r2SCAN+rVV10 gives ZrN(100), starting from the clean surface, with 2.4 N per nm² each exchanged for 3 F (A = 0.84 nm² per surface cell) (remark: from a provisional projection) a mean ICOHP of the intact back bonds to N before the modification (surface Zr bonded to 1 F of the added atoms) of -3.70 eV and a mean ICOHP of the intact back bonds to N after the modification (surface Zr bonded to 1 F of the added atoms) of -3.50 eV.
r2SCAN+rVV10 predicts that β-Si<sub>3</sub>N<sub>4</sub>(10-10) (4.5 NH<sub>2</sub>/nm², 4.5 NH/nm²) after Cl substitution of 3.0 NH<sub>2</sub>/nm² (A = 1.32 nm² per surface cell) (remark: from a provisional projection) has a mean ICOHP of the intact back bonds to N before the modification (surface Si bonded to 1 Cl of the added atoms) of -8.15 eV and a mean ICOHP of the intact back bonds to N after the modification (surface Si bonded to 1 Cl of the added atoms) of -8.19 eV.